Simulation summary

| Formula | Space group | System | Theory | Remark | Result |
|---|---|---|---|---|---|
| Ge11Si | R3 | neutral Ge vacancy (site 3 of 7), 48-atom cell, Si-rich | LAK | doubtful: it includes the strain energy of another functional's geometry | ΔE_f 2.93 eV |
| MnCaOS | Cmc21 | (100) facet, 7.5-Å-thick slab | r2SCAN meta-GGA | not the ground state; doubtful: the cells may differ in a second way, such as a distortion that only some of them made, so their differences needn't come from the stated change | VBM depth below vacuum 3.81 eV |
| Zn3Pd2PtMg3 | P-62m | neutral interstitial O atom, 27-atom supercell, referenced to the pure elements | MACE-MPA-0 (machine-learned potential) | - | ΔE_f -2.17 eV |
| CuNi2Ru | R3m | (11-20) facet, 5.1-Å-thick slab | GAM | doubtful | net spin moment 0.69 Bohr magnetons per atom |
| Hf2BiNaO6 | C2/m | vanadium substitutional on Hf, substitution level 1/6 | DFT (PBEsol) | - | total magnetization of the cell 1 Bohr magnetons |
| BiInS | - | I substitutional on S in a sheet, substitution level 1/12 | mBEEF | doubtful: a missing or small moment may come from starting with too little spin, or none | E_vac − E_F 3.77 eV |
| InAlCl6 | C2 | sheet, 2 layers | HSE06+D3 | - | conduction band minimum below the vacuum level 3.52 eV |
| NiBa3O4 | R-3c | S substitutional on O (next to 6 Ba), substitution level 1/16 | mBEEF | doubtful: it includes the strain energy of another functional's geometry | substitution energy 1.42 eV |
| Mn3Pd7 | C2/m | (100) surface, 6.8 Å film | PBEsol+DMFT | not the ground state | maximum dynamically screened moment of a d shell in the paramagnetic state 4.264 Bohr magnetons; max. instantaneous d moment 4.324 Bohr magnetons |
| ScSe2 | C2/m | (001) facet, 20.9-Å-thick slab | HISS | - | calculated direct gap E_g,dir 2.307 eV |
| NbVO4 | C2/m | (001) facet, 6.2-Å-thick slab | AM05 | doubtful: it includes the strain energy of another functional's geometry | γ_surf 0.79 J m-2 |
| CoRuY2 | - | (110)-oriented film, ~7 Å thick, outermost Co replaced by Pt | DFT-LDA | - | net spin moment 0.00 Bohr magnetons per atom |